With r²SCAN-D4//PBE0-D3(BJ), we obtain for the gas-phase reaction Ti(OEt)4 + H2S → Ti(OEt)3(SH) + EtOH (remark: not checked against measurements; the saddle lies below the separated products; the barrier from the reactants' complex may be much higher) a one-step barrier height in enthalpy at 298 K with respect to the free reactants of 10.0 kJ mol⁻¹. With r²SCAN+rVV10//rev-vdW-DF2, we obtain for SiH2I2* → SiHI2* + H* on Si-precovered Ni/Si-terminated NiSi(111) (2.6 Si/nm²) (1.16 nm² cell) (remark: the same calculation in rev-vdW-DF2 missed its lab check on clean surfaces' barriers; DFT didn't follow the whole path) a forward activation barrier from the adsorbed reactant of 0.39 eV, a reverse barrier referenced to the products adsorbed separately of 1.27 eV and a transition-state energy referenced to the vapour-phase reactant of -0.21 eV. With optB88-vdW//rev-vdW-DF2, we obtain for the H adatom on acetylacetonate-covered Rh(111) (1.3 ligands nm⁻²) (1.57 nm² cell, acac: acetylacetonate) (remark: the same calculation in rev-vdW-DF2 missed its lab check on clean surfaces) a ΔE_f (vs. H2(g)) of -0.45 eV. With PBE0-D3(BJ)//ωB97X-D3(BJ), we obtain for the electron-induced cleavage of a free IrCl(CO)2 molecule into neutral IrCl(CO), the CO⁺ fragment ion and 2 outgoing electrons (remark: not checked against measurements; includes a large, rough spin-orbit shift) a reaction threshold energy from thermochemistry at 0 K of 16.65 eV. With LAK + Landauer transport, we obtain for the Σ9 (221)[1-10] symmetric tilt grain boundary in CsCl-type RuAl (remark: the same calculation in r2SCAN missed its lab check on pure metals' clean boundaries) an area-specific resistance of 0.889 fΩ m², an electron reflection coefficient R (mean) of 55.1 % and an areal Landauer conductance of 0.6191 ×10¹⁵ S/m². Calculations on an O vacancy in amorphous In-Zn oxide (In:Zn = 5:1) (mean over 8 sites with 3 In around the O site, Fermi level at the conduction band minimum, against ½O2) with HSE06 (remark: a learned potential made the glass; not checked against measurements) yield an E^f (q = +2) of 2.21 eV. With ωB97M-V/C-PCM//B3LYP-D4, we obtain for the aqueous reaction CH3C(O)OOH + SiH(OH)3 → CH3COOH + Si(OH)4 (undissociated molecules at 1 mol/L in pure water, no explicit solvent) (remark: checked against only a few measurements) a Gibbs free energy of reaction at 25 °C of -444.7 kJ mol⁻¹. With r2SCAN, we obtain for the Σ17(223)[1-10] symmetric tilt grain boundary of fcc gold a r_void,max (void center to nearest nucleus) of 2.23 angstrom. With rev-vdW-DF2//r²SCAN+rVV10, we obtain for AlMe3 adsorbed on bare monoclinic WO3(001) (coverage 0.92 per nm², intact) (remark: not checked against measurements; the gap nearly closes, so it's sensitive to the cell and method; at best metastable, as a reacted form is lower in r2SCAN+rVV10) an E(adsorbate/surface) − E(surface) − ½E(Al2Me6) of -0.58 eV. With RPBE ΔSCF on r²SCAN+rVV10 geometries, we obtain for a Si atom (bonded to 4 Cl) of intact adsorbed SiCl4 on Ir(111)-(2×2) with 0.25 ML of O in fcc sites (coverage 0.98 per nm²) (remark: its lab check passed, but had no case like this; at best metastable, as a reacted form is lower) a binding energy of the Si 2p3/2 photoemission line (zero at the Fermi level, calibrated using one measured line) of 103.03 eV. Calculations on an yttrium–vacancy defect pair (Y_{Hf}–V_{O}) in monoclinic HfO2 (charge 0, spin 1/2, on the O site with 3 Hf at a mean 2.08 Å, about C1 symmetry, nucleus: Hf with 6 O at 2.04 to 2.23 Å, 3.45 Å from the atom with the most spin) with PBEsol on HSE06 geometries (remark: hardly checked against measurements for such a metal; the orbital term is left out, and may be large; the isotropic part lacks core polarization) yield an A_iso(¹⁷⁷Hf) of 87.4 MHz and a dipolar ¹⁷⁷Hf hyperfine coupling constant T (A∥ = a_iso + 2T) of 10.4 MHz. With r2SCAN, we obtain for an O atom (bonded to 1 Ga and 2 Zn; to 1 Ga and 3 Zn without the defect; 2.64 Å from the defect) at an O vacancy (charge +2; the missing O was bonded to 1 Ga and 3 Zn; nearest metals Zn at 2.3 Å, Zn at 2.4 Å, Ga at 2.7 Å, Zn at 2.7 Å and Zn at 3.2 Å) in amorphous Ga-Zn mixed oxide with a molar Ga-to-Zn ratio of 1:5 (remark: such values missed their lab check; a learned potential made the glass) a nuclear quadrupole coupling constant C_Q of ¹⁷O of 5.24 MHz and an asymmetry parameter of the nuclear quadrupole interaction of 0.23. Calculations on an isolated pair of neutral N and Zr atoms (lowest electronic state found, relative to the separate atoms) with scalar-relativistic MP2 (remark: not checked against measurements; less sure, as one determinant describes the pair poorly) yield an interatomic potential at 0.8 Å of 116.0 eV. With ωB97M-V//ωB97X-D3(BJ), we obtain for the gas-phase dissociative electron attachment e⁻ + CH2SiMe3 → SiMe3⁻ + CH2 (parent molecule: trimethylsilylmethyl radical) (remark: not checked against measurements) a reaction threshold energy from thermochemistry at 0 K of 3.51 eV. With HSE06, we obtain for a Ge dangling bond (backed by two Ge and one O) with P in place of the Ge near the interface of HfO2 on Ge(001) (0.3 Å into the Ge from interface 2, the lower (001) face of Ge against HfO2) (remark: one site in one model; not checked against measurements) a passivation reaction energy (negative if exothermic) exchanging atoms with black P and Ge (Fermi level at mid-gap of Ge) of -0.05 eV. With r²SCAN+rVV10, we obtain for a 3-atom Mo cluster on CH3-terminated Si(111), with one CH3 per top-layer Si atom (lowest form found, unreacted with the surface) (remark: this method missed its lab check; an atom lies within the surface; includes the cost of raising sunken adatoms to the surface; rests on an intact structure that is metastable against reacting with the surface) an E_b/n relative to isolated adatoms (positive = attractive) of -0.23 eV and a ΔE for detaching one adatom to infinite separation on the surface of 0.08 eV. With r²SCAN + dilute-defect thermodynamics with r²SCAN vibrations, we obtain for a native aluminum interstitial (Al_{i}) in ZrAl3 [Pm-3m, no. 221] (Al-Al dumbbell on Al's site, oriented about ⟨001⟩) (remark: not checked against measurements) a log10 c_eq (per lattice site) at 400 °C, stoichiometric composition of -23.4, a lg c_d at thermal equilibrium, 400 °C, +0.2 at.% Al off stoichiometry, c_d per lattice site of -22.3 and a lg c_d at thermal equilibrium, 400 °C, +0.2 at.% Zr off stoichiometry, c_d per lattice site of -24.5. With PBEsol, we obtain for the band of the rock of NH2 bonded to Si (4 modes per cell) at the reacting site before the step N-H* + SiMe3(NMe2) → N-SiMe2(NMe2)* + CH4 on β-Si3N4(0001) functionalized with NH2 at 6.0/nm² and NH at 6.0/nm² (1.5 nm² cell) (remark: not checked against measurements; rough, from few k-points) a sum of the two in-plane components of the infrared intensity per cell of 390 km/mol. With B2GP-PLYP-D3(BJ)//ωB97X-D3(BJ), we obtain for the gas-phase ion-pair formation e⁻ + SiI(OMe)2 → SiI(OMe)⁻ + OCH3⁺ (rearranged) + e⁻ (remark: not checked against measurements) a reaction threshold energy from thermochemistry at 0 K of 9.38 eV. Calculations on a free pair of neutral chlorine and iodine atoms (lowest electronic state found, spin-unrestricted) with scalar-relativistic r²SCAN yield a net number of unpaired spins at a separation of 2.2 Å of 0.00. With r²SCAN+rVV10, we obtain for the reaction MoO2Cl2 → MoO2Cl* + Cl* at a full inhibitor layer of bis(dimethylamino)dimethylsilane (bound by SiMe2(NMe2)2 → SiC6H17N2* + ½ H2; 1.9 per nm²) on Ru (0001), bare (1.57 nm² cell) (remark: not checked against measurements; the inhibitors move aside, over an unknown barrier) an E(adsorbed products) − E(separated reactants) of -2.94 eV. Calculations on a Si dangling bond with mixed back-bonding (two C, one N) near nitrided-SiO2-covered 4H-SiC(11-20) (0.6 Å into the 4H-SiC from interface 2, total charge 0, reaction: Si• + H2O → Si-OH + H) with HSE06 (remark: one path at one site in one model; the bonds that change differ from those named; an end point may not be fully relaxed; not checked against measurements) yield a reverse activation energy of 0.71 eV. Calculations on outward diffusion of H at the ferromagnetic Ni(111) surface (2.1 H atoms/nm², from its most stable site up to 2.15 Å deep to that on the surface, no tunneling) with r²SCAN+rVV10 + harmonic transition-state theory on rescaled rev-vdW-DF2 geometries and vibrations yield a log₁₀ rate constant (s⁻¹) at 200 °C of 11.6, a log₁₀ rate constant (s⁻¹) at 300 °C of 11.9 and a log₁₀ rate constant (s⁻¹) at 400 °C of 12.0. With PBEsol on HSE06 geometries, we obtain for a carbon–gallium defect pair (C_{O}–Ga_{Si}) in α-quartz SiO2 (charge 0, spin 1/2, about C1 symmetry, nucleus: Ga with 2 O at 1.75 to 1.77 Å and 1 C at 1.89 Å, part of the defect, 1.89 Å from the atom with the most spin) (remark: the isotropic part lacks core polarization) a ⁶⁹Ga isotropic hyperfine coupling of -219 MHz and an anisotropic part (A∥ − a_iso)/2 of the ⁶⁹Ga hyperfine interaction of 5.75 MHz. With harmonic transition-state theory on optB88-vdW//rev-vdW-DF2, we obtain for the reaction AlH2F* → AlH2* + F* on Al/Ir-terminated IrAl(110) (remark: the same calculation in rev-vdW-DF2 missed its lab check on barriers; a bond is so stretched that an adsorbate may be little more than its pieces; the saddle has no imaginary mode on a rigid slab) a log10 k_fwd (s⁻¹) at 200 °C of -2.6, a log10 k_fwd (s⁻¹) at 300 °C of 0.0, a log10 k_fwd (s⁻¹) at 400 °C of 1.8 and a log10 of the site-normalized backward rate constant in s⁻¹ at unit coverages, 300 °C of 10.5. Calculations on an H atom (neighbours Ga at 1.57 Å (which has 3 O); nearest O at 2.40 and 2.65 Å) at interstitial H (charge -1; as H on metal; nearest metals Ga at 1.6 Å, Ga at 2.5 Å, In at 2.7 Å, Ga at 3.2 Å and Ga at 3.8 Å) in InGaZnO4 (amorphous, low density, 5.24 g/cm³) with HSE06 on r²SCAN geometries (remark: such values missed their lab check, which had only other elements; a learned potential made the glass; usually not the lowest form at this charge) yield a ²H quadrupolar coupling constant (C_Q) of 0.078 MHz and an asymmetry parameter of the nuclear quadrupole interaction of 0.02. Calculations on W migration by the interstitial mechanism in HfN [Fm-3m] with r2SCAN yield a tungsten Bader net charge in the minimum-energy state of 0.26 e, a magnetic moment of the tungsten atom in the minimum-energy configuration of 0.0 μ_B, a defect relaxation volume in the ground state of 27.6 Å3, a d_min(W-N) in the lowest-energy configuration of 2.03 angstrom and a d_min(W-Hf) in the lowest-energy configuration of 2.28 angstrom. With harmonic transition-state theory on RPBE//rev-vdW-DF2, we obtain for the reaction BCl2* → BCl* + Cl* on Mo(110) precovered with 23.2 B per nm² (1.12 nm² cell) a log10 k_fwd (s⁻¹) at 200 °C of 9.4, a log10 k_fwd (s⁻¹) at 300 °C of 9.9, a log10 k_fwd (s⁻¹) at 400 °C of 10.3 and a log10 of the site-normalized backward rate constant in s⁻¹ at unit coverages, 300 °C of 2.8. Calculations on t-Hf0.5Zr0.5O2:Ba (P42/nmc) with 6.25% Ba on the cation sublattice and 3.12% charge-compensating V_O on the O sublattice (clamped to the polar phase's (111) plane at +2% biaxial strain, in its own lowest orientation, one quasi-random Hf15Zr15Ba2O62 cell) with PBEsol (remark: the same calculation in r2SCAN+rVV10 missed its lab check; the tetragonal cell is distorted, and is tetragonal only on average) yield a mean strain-clamped static permittivity, electronic plus ionic of 37.2, a static permittivity normal to the film at fixed strain, with its fourfold axis at about 55° to the film's normal of 29.5, a lowest principal static κ at fixed strain of 26.6, an intermediate principal static dielectric constant (strain-clamped) of 31.5 and a largest principal static dielectric constant at fixed strain of 53.3. With r²SCAN-D4//ωB97X-D3(BJ), we obtain for the gas-phase ion-pair formation e⁻ + SeOCl2 → SeCl2⁺ + O⁻ + e⁻ (remark: not checked against measurements) a reaction threshold energy from thermochemistry at 0 K of 11.53 eV. Calculations on the Si monovacancy on the mixed Rh–Si termination of B20-phase RhSi(100) (ideal cut, lowest-energy termination) with r2SCAN (remark: not checked against measurements) yield a Vineyard attempt frequency (along the faster of two perpendicular surface axes) of 26 THz and a magnitude of the saddle's imaginary frequency (along the faster of two perpendicular surface axes) of 2.7 THz. With r²SCAN+rVV10//rev-vdW-DF2, we obtain for the Mo2N(001) slab (β phase, Mo/N termination) with CH2CHC adsorbed (remark: the same calculation in rev-vdW-DF2 missed its lab check; the program warned about an electronic state) a formation energy referenced to gas-phase CH4 and H2 of 2.43 eV.